DFT results

| formula | case | functional | remark | result |
|---|---|---|---|---|
| hydroxylated monoclinic HfO₂(1̄11) surface (2.3 terminal OH/nm², 2.3 bridging OH/nm²) | N atom (in C6H19N3OTa; bonded to 2 C and Ta; accepting an H bond from O; one of 2 alike) of the adsorbed product of the step O-Ta(NMe2)4* + H2O → O-Ta(NMe2)3(OH)* + HNMe2 (earlier: Ta(NMe2)5 binds at O-H and loses NMe2 as HNMe2), areal coverage of 0.76 per square nanometer | r²SCAN ΔSCF on r²SCAN+rVV10 geometries | its lab check passed, but had no case like this; the product may have lower forms | BE(N 1s) relative to E_vac of the surface prior to adsorption (single-line experimental calibration) 403.08 eV |
| clean AlN(101̄0) surface | N atom (in C9H17HfN2; bonded to 2 C and Hf, and to Al of the surface; one of 2 alike) of reacted HfCp(NMe2)3 (split into C9H17HfN2 (on Al and N) and C2H6N (on Al)), areal coverage of 0.59 per square nanometer | PBEsol ΔSCF on r²SCAN+rVV10 geometries | its lab check passed, but had no case like this; other products may be lower | BE(N 1s) relative to E_vac of the surface prior to adsorption (single-line experimental calibration) 403.89 eV; N 1s CLS relative to the substrate component 2.54 eV |
| β-Si3N4(0001) with 6.0 NH2 and 6.0 NH per nm² | N atom (in C2H10N3Si; bonded to 2 C and Si) of the adsorbed product of the step N-SiH(NMe2)2* + N2H4 → N-SiH(NMe2)(NHNH2)* + HNMe2 (earlier: SiH(NMe2)3 binds at N-H and loses NMe2 as HNMe2), coverage 0.67 per nm² | PBEsol ΔSCF on r²SCAN+rVV10 geometries | its lab check passed, but had no case like this; the product may have lower forms | BE(N 1s) relative to E_vac of the surface prior to adsorption (single-line experimental calibration) 402.89 eV; N 1s CLS relative to the substrate component 2.34 eV |
| silylated SiO₂ (α-cristobalite, (101) face) with 2.4 –OSi(CH₃)₃ and 2.4 residual OH per nm² | N atom (in a molecule with no bond to the surface; bonded to H and 2 C) of intact adsorbed imidazole, areal coverage of 0.61 per square nanometer | PBEsol ΔSCF on r²SCAN+rVV10 geometries | its lab check passed, but had no case like this; one of several forms of this termination | BE(N 1s) relative to E_vac of the surface prior to adsorption (single-line experimental calibration) 405.99 eV |
| clean (1̄11)-oriented monoclinic ZrO₂ surface | N atom (bonded to 3 H, and to Zr of the surface; donating an H bond to O) of intact adsorbed NH3, areal coverage of 0.75 per square nanometer | HSE06 ΔSCF on r²SCAN+rVV10 geometries | its lab check passed, but had no case like this | BE(N 1s) relative to E_vac of the surface prior to adsorption (single-line experimental calibration) 405.54 eV |
| clean Si₀.₅Ge₀.₅(100)-p(2×2) with buckled dimers | N atom (bonded to 2 C and Hf; one of 2 alike) of intact adsorbed HfCp(NMe2)3, areal coverage of 0.82 per square nanometer | HSE06 ΔSCF on r²SCAN+rVV10 geometries | its lab check passed, but had no case like this; one random arrangement of the alloy; partly dissociated, with a bond stretched by over 18%; at best metastable, as a reacted form is lower | BE(N 1s) relative to E_vac of the surface prior to adsorption (single-line experimental calibration) 402.55 eV |
| H-terminated Ge(100)-(2×1) (one H per dimer atom) | N atom (in C6H14N; bonded to 2 C, and to Ge of the surface) of the adsorbed product of the step Ge-H* + SiH3(NiPr2) → Ge-NiPr2* + SiH4, areal coverage of 0.78 per square nanometer | r²SCAN ΔSCF on r²SCAN+rVV10 geometries | the product may have lower forms | BE(N 1s) relative to E_vac of the surface prior to adsorption (single-line experimental calibration) 402.05 eV |
| adsorbate-free cubic-phase TaN(100) with structural distortion | N atom (bonded to 2 C and Zr, and to Ta of the surface; N-C 1.47 to 1.48 Å, N-Zr 2.33 Å, N-surface Ta 2.33 Å; one of 2 alike) of intact adsorbed Zr(NEtMe)4, areal coverage of 0.65 per square nanometer | RPBE ΔSCF on r²SCAN+rVV10 geometries | its lab check passed, but had no case like this; the thin slab distorts; the surface is metastable, as it has a lower form; the slab is probably too thin, so it may be 0.4 eV off; the hole is probably overscreened in this small cell | N 1s BE (vs. E_F, one-point calibration to experiment) 399.02 eV; N 1s CLS relative to the substrate component 0.57 eV |